DFT (PBEsol) run on tetragonal CaCdSi (#129) finished: DOS within ~0.4 eV of E_F = 0.267 states/eV per atom, highest zone-center phonon frequency of the computed cell = 264.2 1/cm
DFT (PBEsol) run on trigonal In2AlN2P (#156) finished: DOS within ~0.4 eV of E_F = 0.069 states/eV per atom, G_Hill = 40.41 GPa, VRH Young's modulus = 108.1 GPa, stiffness matrix element C11 = 164.9 GPa, stiffness matrix element C12 = 81.09 GPa, stiffness matrix element C13 = 73.55 GPa
WC run on tetragonal Nb10ReNi (#139) finished: DOS within ~0.4 eV of E_F = 0.979 states/eV per atom
hybrid DFT (HSE06) run on monoclinic In6SbPTe4 (#12) finished: DOS within ~0.4 eV of E_F = 0.262 states/eV per atom
SCAN run on orthorhombic NbRu (#65) finished: DOS within ~0.4 eV of E_F = 0.858 states/eV per atom
DFT (PBEsol) run on Y6Co4NiPd (I4/mmm) finished: DOS within ~0.4 eV of E_F = 0.617 states/eV per atom, spin polarization around the Fermi energy = -5.19 %, G_Hill = 43.03 GPa, VRH Young's modulus = 112.1 GPa, highest zone-center phonon frequency of the computed cell = 201.5 1/cm, largest single-site spin moment (m_max) = 0.719 Bohr magnetons
r²SCAN+rVV10 run on tetragonal NbNi2Al3 (#123) finished: DOS within ~0.4 eV of E_F = 0.411 states/eV per atom
LDA (VWN) run on orthorhombic SrMgAuSi2 (#22) finished: DOS within ~0.4 eV of E_F = 0.241 states/eV per atom
DFT (r2SCAN) run on trigonal ZrMo3S5Te3 (#156) finished: DOS within ~0.4 eV of E_F = 0.207 states/eV per atom, spin polarization around the Fermi energy = 24.74 %, largest single-site spin moment (m_max) = 0.340 Bohr magnetons
DFT-LDA run on Pd2RhAl3 (P-3m1) finished: DOS within ~0.4 eV of E_F = 0.437 states/eV per atom, enthalpy of mixing ΔH_mix from the Pm-3m end members RhAl and PdAl = 35.23 meV/atom
DFT (PBEsol) run on W2Mo4C5Si (P3m1) finished: DOS within ~0.4 eV of E_F = 0.347 states/eV per atom, G_Hill = 213.3 GPa, VRH Young's modulus = 530.0 GPa, stiffness matrix element C11 = 562.9 GPa, stiffness matrix element C12 = 223.2 GPa, stiffness matrix element C13 = 203.5 GPa
DFT (r2SCAN) run on GaAl5N5P (P3m1), +2% biaxial strain in the (0001) plane finished: DOS within ~0.4 eV of E_F = 0.038 states/eV per atom, half-trace of the in-plane stress tensor (compression negative) = 5.936 GPa
SOGGA11 run on monoclinic Ga3AlNSb3 (#6) finished: DOS within ~0.4 eV of E_F = 0.256 states/eV per atom
HISS run on rhombohedral Ti2Nb2Ru (#166) finished: DOS within ~0.4 eV of E_F = 0.719 states/eV per atom, G_Hill = 48.54 GPa, VRH Young's modulus = 133.4 GPa, stiffness matrix element C11 = 240.6 GPa, stiffness matrix element C12 = 98.77 GPa, stiffness matrix element C13 = 186.7 GPa
hybrid DFT (HSE06) run on ZrTiGeSi3 (C2) finished: DOS within ~0.4 eV of E_F = 0.277 states/eV per atom, highest zone-center phonon frequency of the computed cell = 404.1 1/cm
DFT (PBEsol) run on orthorhombic Nb2VAu2 (#69) (remark: doubtful: it relaxed to a cell whose proportions differ from the given one's by over 8%) finished: DOS within ~0.4 eV of E_F = 0.726 states/eV per atom
DFT (r2SCAN) run on TiGa2 (Cmmm) (remark: doubtful: the cells may differ in a second way, such as a distortion that only some of them made, so their differences needn't come from the stated change) finished: DOS within ~0.4 eV of E_F = 0.607 states/eV per atom, highest zone-center phonon frequency of the computed cell = 279.1 1/cm
r²SCAN+D3(BJ) run on trigonal TiTa2Nb3N6 (#156) finished: DOS within ~0.4 eV of E_F = 0.277 states/eV per atom
optB88-vdW run on InSc3Ag2 (P4/mmm) finished: DOS within ~0.4 eV of E_F = 0.981 states/eV per atom
DFT (r2SCAN) run on La3P2Te (Immm) finished: DOS within ~0.4 eV of E_F = 0.346 states/eV per atom
r²SCAN+SOC run on monoclinic NbPt5 (#10) finished: DOS within ~0.4 eV of E_F = 0.724 states/eV per atom
DFT (r2SCAN) run on orthorhombic Pt2Pd (#69) finished: DOS within ~0.4 eV of E_F = 1.501 states/eV per atom
r²SCAN+rVV10+SOC run on orthorhombic Nb3Mo2 (#69) finished: DOS within ~0.4 eV of E_F = 0.820 states/eV per atom
r²SCAN+SOC run on MgSc2Zn (Cmmm) finished: DOS within ~0.4 eV of E_F = 0.848 states/eV per atom
DFT (PBEsol) run on monoclinic CdTe5 (#10) finished: DOS within ~0.4 eV of E_F = 0.462 states/eV per atom, highest zone-center phonon frequency of the computed cell = 133.4 1/cm
optB88-vdW run on monoclinic Ge5C (#4) finished: DOS within ~0.4 eV of E_F = 0.332 states/eV per atom
DFT-LDA run on monoclinic Sn2PbSi (#12) finished: DOS within ~0.4 eV of E_F = 0.158 states/eV per atom, highest zone-center phonon frequency of the computed cell = 339.3 1/cm
DFT (PBEsol) run on Pd5In (P2/m) (remark: doubtful: it relaxed to a cell whose proportions differ from the given one's by over 8%) finished: DOS within ~0.4 eV of E_F = 0.881 states/eV per atom
DFT-LDA run on hexagonal Al2InP3 (#182), -3.6% isotropic strain within the (10-10) plane finished: DOS within ~0.4 eV of E_F = 0.261 states/eV per atom, ΔE vs. the undeformed cell = 22.76 meV/atom, half-trace of the in-plane stress tensor (compression negative) = -6.428 GPa
hybrid DFT (HSE06) run on monoclinic La2NiPtZn (#8) finished: DOS within ~0.4 eV of E_F = 0.525 states/eV per atom, highest zone-center phonon frequency of the computed cell = 162.8 1/cm
DFT (r2SCAN) run on monoclinic V10CoNi (#12) finished: DOS within ~0.4 eV of E_F = 1.141 states/eV per atom, highest zone-center phonon frequency of the computed cell = 312.4 1/cm
r²SCAN+SOC run on monoclinic K3HfZr2Te6 (#8) finished: DOS within ~0.4 eV of E_F = 0.523 states/eV per atom